First-principles data

formula  symmetry  theory  result
BaAg2In5  Immm  r²SCAN  In 5p electron count per atom (filled states) 2.2; centre of gravity of the occupied In 5p states with respect to the Fermi energy -3.06 eV
SrV(PO4)2  C2/m  r²SCAN+U  single-crystal elastic constant C44 61.5 GPa; single-crystal elastic constant C55 47.4 GPa; single-crystal elastic constant C66 58.7 GPa; single-crystal elastic constant C15 -19.5 GPa; single-crystal elastic constant C25 -20.2 GPa; single-crystal elastic constant C35 -8.8 GPa
K3TiCl6  P21/c  r²SCAN+U+rVV10  formation energy per atom -2.16 eV/atom
Ce5Ir4  Pnma  r²SCAN  Ce 5d electron count per atom (filled states) 2.3; centre of gravity of the occupied Ce 5d states with respect to the Fermi energy -2.63 eV; Ce 4f electron count per atom (filled states) 1.1; centre of gravity of the occupied Ce 4f states with respect to the Fermi energy -0.79 eV; Ir 5d electron count per atom (filled states) 7.9; centre of gravity of the occupied Ir 5d states with respect to the Fermi energy -2.73 eV
AgAlS2  R3m  r²SCAN  conduction-band effective mass 0.24 m_e
SrAg2Au10  Fmmm  r²SCAN  volume-normalized absorption cross section of a small nanosphere in water (400–700 nm) 29 μm²/μm³; volume-normalized absorption cross section of a small nanosphere in water (700–1350 nm) 3.2 μm²/μm³
La3CoIn3Sn2  P-62m  r²SCAN  average QTAIM charge of La 1.34 e; average QTAIM charge of Co -0.64 e; average QTAIM charge of In -0.29 e; average QTAIM charge of Sn -1.26 e
CaRhBi2  P4/nmm  r²SCAN+rVV10  single-crystal elastic constant C11 100 GPa; single-crystal elastic constant C12 48.4 GPa; single-crystal elastic constant C13 30.4 GPa; single-crystal elastic constant C33 73.6 GPa; single-crystal elastic constant C44 23.5 GPa; single-crystal elastic constant C66 32.2 GPa